{"formula": "W2C(111)/MoB(001)", "xc": "r²SCAN+rVV10", "work of separation [J/m²]": 4.35, "shortest distance across [Å]": 2.07, "contact potential [eV]": -0.22}
{"formula": "4H-SiC with an amorphous MgZrO3 overlayer", "xc": "r²SCAN with hybrid band edges", "remark": "a learned potential made the glass", "hole barrier [eV]": 2.373}
{"formula": "Pb(111) on Hf-ended SrHfO3(010) (orthorhombic perovskite structure)", "xc": "r²SCAN+rVV10 with HSE06 band edges", "electron barrier [eV]": 2.47}
{"formula": "IrGa on 4H-SiC(000-1)", "xc": "r²SCAN with HSE06 band edges", "remark": "this method failed its lab check", "electron barrier [eV]": 1.22, "hole barrier [eV]": 1.91}
{"formula": "film of Ru3Ta on amorphous HfO2", "xc": "r2SCAN meta-GGA", "remark": "a learned potential made the glass", "work function of the parted electrode [eV]": 4.339, "unrelaxed work of separation [J/m²]": 2.501}
{"formula": "Na3P(10-11)/AgGaTe2(103)", "xc": "r²SCAN+rVV10", "work of separation [J/m²]": 0.89, "shortest distance across [Å]": 2.30, "interface dipole [eV]": -2.69}
{"formula": "SrHg(110)/trigonal Si3N4(10-10)", "xc": "r²SCAN+rVV10", "remark": "this method failed a lab check: work of separation", "work of separation [J/m²]": 2.26}
{"formula": "largely disordered CuNb on amorphous HfSiO4 with 7 O/nm² between them", "xc": "r2SCAN meta-GGA", "remark": "a learned potential made the glass; this method failed its lab check", "effective work function [eV]": 4.962}
{"formula": "vertical WSeS/MoTeS heterostructure of monolayers", "xc": "r²SCAN+rVV10 with HSE06 band edges", "remark": "this method failed a lab check: barrier for holes", "hole barrier from the lower sheet into the upper [eV]": -0.312}
{"formula": "MoSi2 on Si(111), with segregated Bi", "xc": "r²SCAN with HSE06 band edges", "remark": "this method failed its lab check", "electron barrier [eV]": 0.43, "hole barrier [eV]": 0.69}
{"formula": "Y2SiO5(11-1)/Li3Sb(111)", "xc": "r²SCAN+rVV10", "work of separation [J/m²]": 1.22, "shortest distance across [Å]": 1.88, "interface dipole [eV]": -1.16}
{"formula": "β-(Al0.375Ga0.625)2O3/β-Al1.5In0.25Ga0.25O3 heterojunction on β-Al1.5In0.25Ga0.25O3(001)", "xc": "a dielectric-dependent hybrid with spin–orbit coupling", "remark": "this method failed a lab check: barrier for holes", "hole barrier from the first layer into the second [eV]": 0.186}
{"formula": "InGaAs (37.5% In)/In0.5Ga0.5As0.875P0.125 heterojunction on AlAs0.875Sb0.125(110)", "xc": "HSE06 with spin–orbit coupling", "electron barrier from the first layer into the second [eV]": 0.048, "hole barrier from the first layer into the second [eV]": 0.032, "computed first layer's gap [eV]": 0.830, "computed second layer's gap [eV]": 0.909}
{"formula": "RhSb/GaN(0001)", "xc": "r²SCAN with HSE06 band edges", "remark": "this method failed its lab check", "electron barrier [eV]": 0.42, "hole barrier [eV]": 2.73}
{"formula": "film of crystalline Sc3Zr on amorphous Al2O3", "xc": "r²SCAN with HSE06 band edges", "remark": "a learned potential made the glass; doubtful", "hole barrier [eV]": 5.032}
{"formula": "largely disordered LuTi on amorphous HfO2 with 2 O/nm² between them", "xc": "r2SCAN meta-GGA", "remark": "a learned potential made the glass", "work function of the parted electrode [eV]": 3.234, "unrelaxed work of separation [J/m²]": 4.345}
{"formula": "PtGa2/α-Ga2O3(0001)", "xc": "r²SCAN with HSE06 band edges", "remark": "this method failed its lab check", "electron barrier [eV]": 1.26, "hole barrier [eV]": 3.37}
{"formula": "tetragonal MoO2(100)/CaZrO3(001)", "xc": "r²SCAN+rVV10", "shortest distance across [Å]": 1.81, "interface dipole [eV]": 2.00}
{"formula": "Ti3Cu4/Ge(111)", "xc": "r²SCAN with HSE06 band edges", "remark": "this method failed its lab check", "electron barrier [eV]": 0.43, "hole barrier [eV]": 0.22}
{"formula": "ZrSi2(021)/Zr3O(10-11)", "xc": "r²SCAN+rVV10", "work of separation [J/m²]": 3.20, "shortest distance across [Å]": 2.58, "contact potential [eV]": 1.67}
{"formula": "Li2Te(111)/Ge2Sb2Te5(0001) stack", "xc": "r²SCAN+rVV10 with HSE06 band edges", "valence offset (film less substrate) [eV]": -0.43, "conduction offset (film less substrate) [eV]": 2.15}
{"formula": "ZrSi2(010)/PbSe(110)", "xc": "r²SCAN+rVV10", "remark": "this method failed a lab check: work of separation", "work of separation [J/m²]": 1.69}
{"formula": "amorphous Ga0.6Dy0.4O1.5 on GaN", "xc": "dielectric-dependent PBE0", "remark": "a learned potential made the glass; 4f levels left out", "computed insulator gap [eV]": 5.212}
{"formula": "LuMg(100)/Ga2AsP(001) [zincblende (100)]", "xc": "r²SCAN+rVV10", "shortest distance across [Å]": 2.60, "interface dipole [eV]": -0.94}
{"formula": "LaPt2/GaN(10-10)", "xc": "r²SCAN with HSE06 band edges", "remark": "this method failed its lab check", "electron barrier [eV]": 1.39, "hole barrier [eV]": 1.76}
{"formula": "cubic CdS(100)/BaO2(001)", "xc": "r²SCAN+rVV10", "work of separation [J/m²]": 0.46, "shortest distance across [Å]": 2.41, "interface dipole [eV]": 0.83}
{"formula": "ML SnSe2 contacted by Au(111)", "xc": "r²SCAN+rVV10", "unrelaxed work of separation [J/m²]": 0.725, "spacing [Å]": 2.552, "work function of the contact [eV]": 5.275, "change of vacuum level on adding the sheet [eV]": -0.218}
{"formula": "Nb2AlC/SiGe(110)", "xc": "r2SCAN meta-GGA", "interface energy [J/m²]": 0.26}
{"formula": "Tm/ZnTe(001)", "xc": "r2SCAN meta-GGA", "interface energy [J/m²]": -1.71}
{"formula": "K2PtS2(001)/CaGe2O5(10-1)", "xc": "r²SCAN+rVV10", "work of separation [J/m²]": 0.94, "shortest distance across [Å]": 2.43, "interface dipole [eV]": -1.73}
{"formula": "GeS(001)/ScTaO4(010)", "xc": "r²SCAN+rVV10", "work of separation [J/m²]": 0.39, "shortest distance across [Å]": 2.60, "interface dipole [eV]": -0.16}
{"formula": "crystalline Ti on amorphous HfSiO4 with 2 O/nm² between them", "xc": "r2SCAN meta-GGA", "remark": "a learned potential made the glass; this method failed its lab check", "effective work function [eV]": 3.835}